Computed values

formula  space group  functional  number of 5p electrons per tin atom in filled states  DOS-weighted average of E − EF over occupied Sn 5p states [eV]
Y3Pt2Sn3  #189  r²SCAN  2.8  -2.78